Compound	Space group	Method	Calculated band gap [eV]
MgCdGe2As4	I-4	r2SCAN	0.72